Calculations on I-Cu₂WSe₄ with HSE06+D3 yield a volume per atom of 22.3 Å³/atom.